Simulation summary

According to DFT-r2SCAN, V_Ca in calcium disilicide in R-3m, no. 166 has a relaxation volume in a 192-site supercell of -2.7 Å3 and a distance from the vacancy to the nearest Si atom of 2.96 Å. At the DFT-r2SCAN level, Ca on Ga's site next to a vacancy of N in wurtzite GaN in P63mc (net spin 0 μB at charge +2 and 1 μB at charge +1) (remark: such values missed their lab check) shows a photoluminescence linewidth at 0 K for recombination of a conduction-band electron with the defect in charge state +2 of 0.39 eV. At the PBE0-D3(BJ)/SMD//B3LYP-D4 level, Zr-O cleavage by aqueous HO2⁻ (O-O bond preserved) in a Zr(OH)3-OZr(OH)3 cluster representing ZrO2 (3 additional explicit H₂O, etchant at 1 mol L⁻¹, path starting with binding of the new group at the metal center) (remark: this method missed its lab check; includes the metal's uptake of water; the metal may hold too few waters; forms with a further bridge, which can be much lower, were left out) shows a G(TS4) − G(separated reactants) at 25 °C (TS4 involving 2 H transfers) of -75.5 kJ mol⁻¹, a Gibbs energy of the fourth intermediate relative to the separated reactants (with the bond whole and a new group other than water on the metal, 25 °C) of -109.2 kJ/mol, a Gibbs free energy of the fifth transition state (Zr–O bond cleavage) relative to the separated reactants at 25 °C of -65.8 kJ mol⁻¹ and a Gibbs free energy of the product complex relative to the separated reactants at 25 °C of -72.5 kJ mol⁻¹. According to DFT-r2SCAN, an O atom (bonded to 2 In and 1 Ga; 3.49 Å from the defect) at an O vacancy holding one H (charge -1; as H on metal; the missing O was bonded to 3 In and 1 Ga; nearest metals In at 1.6 Å, In at 1.8 Å, In at 2.2 Å, Zn at 3.5 Å and Ga at 3.6 Å) in InGaZnO4 in the amorphous phase (remark: not checked against measurements; a learned potential made the glass; metals trap two of the electrons, and in HSE06 such forms are almost never as stable as charge +1; without the cell's charged background, about 0.2 eV higher per unit of positive charge; with the core hole its sign may differ) has an initial-state chemical shift of the O 1s binding energy from its mean in the defect-free film of -0.17 eV and an O 1s BE shift (initial state only, same atom, defective minus pristine) of -0.02 eV. According to HSE06+rVV10 on r2SCAN+rVV10 geometries, V single atom on defective free-standing 1H-MoS2 monolayer with a seven-atom vacancy (1 Mo + its 6 S neighbours) (remark: the same calculation in r2SCAN+rVV10 missed its lab check; the empty opening is metastable; a lower state that displaces an atom of the sheet isn't counted) has a binding strength at the deepest site, measured from the isolated atom (positive if bound) of 5.96 eV and an energy at the global minimum site vs. adatom on the pristine sheet of -3.95 eV. At the harmonic transition-state theory on RPBE//rev-vdW-DF2 level, the reaction AlH2I* → AlHI* + H* on Al/Ni-terminated NiAl(110) shows a log10 of the forward rate coefficient in s⁻¹ at 200 °C of 13.0, a log10 of the forward rate coefficient in s⁻¹ at 300 °C of 13.1, a log10 of the forward rate coefficient in s⁻¹ at 400 °C of 13.1, a log10 of the reverse reaction rate per site in s⁻¹ at unit coverages and 300 °C of 10.2 and a log10 γ at 300 °C, γ = reaction probability per gas-surface collision of 0.0. According to HSE06 on r2SCAN geometries, an O atom (bonded to 1 In and 2 Ga; 3.65 Å from the defect) at interstitial H (charge +1; as a hydroxyl; nearest metals In at 2.5 Å, In at 2.6 Å, Ga at 2.6 Å, In at 2.6 Å and In at 2.7 Å) in amorphous InGaO_x (In/Ga = 2/1) (remark: such values missed their lab check; a learned potential made the glass) has a C_Q (e²qQ/h) of ¹⁷O of 5.09 MHz. At the B2GP-PLYP-D3(BJ)//ωB97X-D3(BJ) level, the gas-phase dissociative electron attachment e⁻ + MgCl(OSiMe3) → Mg(OSiMe3) + Cl⁻ (remark: not checked against measurements) shows a thermochemical reaction threshold ΔE(0 K) of 1.19 eV. At the harmonic transition-state theory on r2SCAN+rVV10//rev-vdW-DF2 level, the reaction RuCp(CO)* → Ru(CO)* + (Cp)* on Ru(0001) (remark: the same calculation in rev-vdW-DF2 missed its lab check on barriers; close to its periodic image, so may depend on the cell's size; DFT didn't follow the whole path) shows a log10 of the forward rate coefficient in s⁻¹ at 200 °C of 5.5, a log10 of the forward rate coefficient in s⁻¹ at 300 °C of 6.7, a log10 of the forward rate coefficient in s⁻¹ at 400 °C of 7.5 and a log10 of the reverse reaction rate per site in s⁻¹ at unit coverages and 300 °C of 7.3. At the HSE06 ΔSCF level, a Si atom (bonded to 1 O at 1.62 Å, 1 N at 1.84 Å and 2 Si at 2.36 to 2.41 Å; 2.3 Å from the defect's centre; 0.7 Å into the Si from the interface) at interstitial H (charge +1; at the interface) in a stack of Si4O5N2 on Si(001) (remark: atoms' shifts narrowly missed their lab check; one small model of the interface; the frozen core made Si's shifts 12% too large in test molecules) shows a Si 2p BE shift (zero at the mean line inside defect-free Si) of 2.35 eV. According to ωB97M-V//r2SCAN+rVV10, SiMe3(NMe2) adsorbed on Ge(100)-(2×1), with one OH and one H on each dimer, and every OH on the same side of the row (molecularly adsorbed at 0.78 per nm²) (remark: not checked against measurements) has an adsorption energy, defined as E(adsorbate/surface) − E(surface) − E(free adsorbate) of -0.79 eV. According to rev-vdW-DF2 on r2SCAN+rVV10 geometries, the reaction Si-O + HF → Si-F + H-O of one molecule with one Si-O bond in amorphous porous organosilicate (SiCOH) with a 2:3 molar ratio of methyl groups to silicon (Si27C18O45H54 structural model) (attack at the Si of one SiO3C1 unit, 1.64 Å bond picked for low saddle-point energy, leaving O shared by 2 Si with a bridging angle of 128°) (remark: the same calculation in r2SCAN+rVV10 missed its lab check on reaction energies; the glass is a bond-switching model) has a Δ_rE relative to the infinitely separated molecule and glass, negative if exoergic of -0.59 eV. At the PBE0-D3(BJ)/SMD//B3LYP-D4 level, water-induced Si–H bond rupture in Si(SiH3)(SnH3)(OH)–H, a cluster model for SiGeSn, in aqueous solution (adduct-free direct route in pure H₂O, 3 explicit waters in addition to the reactants) (remark: this method missed its lab check; the change with temperature is unreliable) shows a log10 of the Eyring rate constant per bond (s⁻¹) in pure water at 80 °C of -3.5 and a log10 of the Eyring rate constant per bond (s⁻¹) in pure water at 160 °C of -2.1. According to r2SCAN+rVV10, a freestanding ZrO2 membrane with (111) faces and 5 cation layers, derived from the polar oIII polymorph (Pca2_1) (c as the polar axis, uptake of 4 H2O per surface in a 46 Å² cell) (remark: not checked against measurements) has a mean bond length in cation plane 1 from the P+ surface of 2.133 Å, a mean bond length in cation plane 2 from the P+ surface of 2.136 Å, a mean bond length in cation plane 3 from the P+ surface of 2.137 Å, a mean bond length in cation plane 4 from the P+ surface of 2.139 Å and a mean bond length in cation plane 5 from the P+ surface of 2.144 Å. According to r2SCAN+rVV10//rev-vdW-DF2, the reaction TaCl5(g) + 4/3 (CH3)2NNH2(g) → TaN(s) + CH3NCH2(g) + 2/3 HCN(g) + 5 HCl(g) (remark: this method missed its lab check, putting depositions too far uphill) has a reaction energy without zero-point or thermal corrections of 3.19 eV, a ΔG at 200 °C with each gas at 1 bar of -0.27 eV, a ΔG at 300 °C with each gas at 1 bar of -0.85 eV and a ΔG at 400 °C with each gas at 1 bar of -1.45 eV. At the r2SCAN+rVV10 with HSE06 band edges level, Co_i in 2H-tungsten diselenide in P6_3/mmc, no. 194 (each chemical potential set to the energy per atom of the pure element) (remark: a lower state may be missing; not checked against measurements) shows a defect formation energy at mid-gap of 2.10 eV and a most stable charge state with the Fermi level at midgap of 1 e. According to r2SCAN+rVV10, a perovskite SrTiO3/LaScO3 (111) superlattice (alternating 3 and 1 cation layers, stress-free, space group P1, pseudocubic axes with a ≤ b ≤ c) (remark: not checked against measurements; its symmetry isn't settled) has a unit-cell edge length a of 3.923 Å, a lattice parameter b of 3.938 Å, a unit cell parameter c of 3.944 Å, a unit-cell volume per formula unit (V/Z) of 60.92 Å3, a ⟨B–X–B⟩ angle (B = octahedral cation, X = bridging anion) of 164.2 deg and a maximum deviation of the cell angles from 90° of 0.3 deg. At the r2SCAN+rVV10 level, the etch step (*O)3SiF + HBr(g) → (*O)2SiBrF + *OH (HBr breaking the Si-O back bond) on single-silanol-terminated (101) surface of α-cristobalite SiO2 with a hydroxyl density of 4.9 nm⁻² (simulation cell of 1.63 nm²) (remark: so low a frequency is only rough) shows a lower limit for the imaginary reaction-coordinate frequency of the activated complex of 44 1/cm. At the scalar-relativistic Hartree-Fock level, a neutral Mn atom interacting with a neutral Ge atom in vacuum (lowest potential curve found, separated-atom asymptote set to zero) (remark: not checked against measurements) shows an E_int at R = 0.6 Å of 698.3 eV, an E_int at R = 0.7 Å of 420.1 eV, an E_int at R = 0.8 Å of 265.0 eV, an E_int at R = 0.9 Å of 168.8 eV, an E_int at R = 1 Å of 108.1 eV and an E_int at R = 1.1 Å of 69.96 eV. According to a collision-limit estimate on PBE0-D3(BJ), the gas-phase reaction Rh(C5Me5)(CO)2 → Rh(CO)2 + C5Me5 (remark: not checked against measurements) has a log₁₀ of the upper-bound high-pressure-limit rate coefficient in s⁻¹ at 200 °C of -17.0, a log₁₀ of the upper-bound high-pressure-limit rate coefficient in s⁻¹ at 300 °C of -10.3 and a log₁₀ of the upper-bound high-pressure-limit rate coefficient in s⁻¹ at 400 °C of -5.6. At the r2SCAN-D4//ωB97X-D3(BJ) level, the gas-phase oxidative addition PtCl2(CO) + CH3OH → PtH(CH3O)Cl2(CO) (remark: the same calculation in ωB97M-V missed its lab check on transition metals' reaction enthalpies) shows a ΔH of reaction at 298 K of 23.9 kJ mol⁻¹. At the DFT-r2SCAN level, an O atom (bonded to 3 Ga; 3.18 Å from the defect) at an O vacancy (charge 0; the missing O was bonded to 3 Ga; nearest metals Ga at 1.4 Å, Ga at 1.6 Å, Ga at 2.1 Å, Ga at 2.8 Å and Ga at 3.4 Å) in amorphous In-Ga-Zn oxide (In:Ga:Zn = 1:4:1) (remark: such values missed their lab check; a learned potential made the glass) shows a C_Q (e²qQ/h) of ¹⁷O of 5.44 MHz and an electric-field-gradient (EFG) asymmetry η of 0.40. According to PBE0-D3(BJ)//ωB97X-D3(BJ), the gas-phase reaction CoCp(CO) + Si(NH2)(OSiH3)3 → CoH(NHSi(OSiH3)3)Cp(CO) (second reactant: a molecular model of an amino group on oxide; surface modeled: silicon oxynitride) (remark: not checked against measurements) has an enthalpy barrier at 298 K with respect to the free reactants on the triplet potential energy surface of 116.4 kJ mol⁻¹. According to PBEsol + Boltzmann transport with a constant mean free path, RbAu3Ga2 in Pnma (r2SCAN structure, axes b < c < a) (remark: not checked against measurements) has a transverse orbital magnetoresistance Δρ/ρ at Bλ = 100 T nm (averaged over three axes) of 3.6 %, a transverse orbital magnetoresistance Δρ/ρ at Bλ = 1000 T nm (averaged over three axes) of 80 %, an orbital Δρ_∥/ρ_0 averaged over three axes at Bℓ = 100 T·nm of 2.1 % and an orbital Δρ_∥/ρ_0 averaged over three axes at Bℓ = 1000 T·nm of 28 %. At the HSE06 ΔSCF on r2SCAN+rVV10 geometries level, a C atom (in C6H18N3Zr; bonded to 3 H and N; one of 6 alike) of the adsorbed product of the step O-H* + Zr(NMe2)4 → O-Zr(NMe2)3* + HNMe2 on ZnO(0001) (wurtzite, hydroxylated, 5.6 bridging OH/nm²) (θ = 0.92 nm⁻²) (remark: not checked against measurements; the slab has an unscreened polarization field; the product may have lower forms) shows a C 1s binding energy shift with respect to C bound to 3 H and one N in gas-phase TDMAZr of -2.34 eV. At the r2SCAN+rVV10 on rescaled rev-vdW-DF2 geometries level, arsenic incorporated at one Sc lattice site 2.6 Å beneath the ScSi(010) surface (Sc-terminated) (axes c < a < b) (remark: the same calculation in rev-vdW-DF2 missed its lab check on pure metals) shows a ΔE_sub (As from AsH3(g) − 3/2 H2(g), Sc to Sc(s)) of 2.32 eV and an E_segr from a like site at 4.8 Å depth to this site (negative if exothermic) of -0.21 eV. At the ωB97X-D3(BJ) level, gaseous Rh(acac)3⁺ (doublet, cation of: tris(acetylacetonato)rhodium) shows a shortest centre–ligand Rh–O bond distance of 1.952 Å, a longest Rh–O distance from the central atom to a ligand of 2.034 Å, a smallest O–Rh–O valence angle of 85 deg and a ∠(O–Rh–O)_max of 178 deg. At the DD-r2SCAN level, Br_O in monoclinic hafnium oxide (at the O site with 3 Hf neighbors (average distance 2.08 Å), spin moment 1 μB in the 0 charge state and 0 μB in the -1 charge state) (remark: such values missed their lab check) shows a ΔE_rel at q = 0, initial geometry q = -1 of 0.73 eV, a S_HR in charge state 0, from the geometry of charge state -1 of 18, a ħω_eff, charge state q = 0, along the 0/-1 configuration coordinate of 30 meV, a ΔE_rel at q = -1, initial geometry q = 0 of 0.59 eV, a S_HR in charge state -1, from the geometry of charge state 0 of 14 and a ħω_eff, charge state q = -1, along the 0/-1 configuration coordinate of 28 meV. According to r2SCAN with HSE06 band edges, Ge_Hf in HZO in Cmmm, no. 65 (remark: the host's gap may be too narrow) has a (0/2-) charge transition level above the VBM of 3.83 eV and a (0/2-) charge transition level below the CBM of 1.47 eV. At the r2SCAN+rVV10 level, Ir(111)-supported Co4 cluster (adsorbed without reacting with the surface) (remark: this method missed its lab check) shows an energy of the heaped or upright form less the flat-lying form of 1.00 eV. According to LAK on r2SCAN geometries, an O atom (bonded to 4 Zn; 3.46 Å from the defect) at an O vacancy holding two H (charge +2; as one H on metal and a hydroxyl; the missing O was bonded to 4 Zn; nearest metals Zn at 2.1 Å, Zn at 2.2 Å, Zn at 2.3 Å, Zn at 2.8 Å and Zn at 3.7 Å) in amorphous GaZnO_x (Ga/Zn = 1/5) (remark: such values missed their lab check; a learned potential made the glass) has a C_Q (e²qQ/h) of ¹⁷O of 1.73 MHz. According to r2SCAN with a full core hole, the mean spectrum of 32 random O atoms in a-In–Ga–Zn–O with cation ratio In:Ga:Zn = 1:3:6 (pristine, broadened by 1 eV, energies aligned to the experimental peak of ZnO) (remark: such values missed their lab check; a learned potential made the glass) has a photon energy at which the O K-edge absorption cross section first reaches 0.25 Mb of 532.25 eV, a centroid energy of the O K-edge absorption spectrum between 528 and 548 eV of 538.60 eV and a X-ray energy at which the O K-edge absorption has its only peak of 534.8 eV.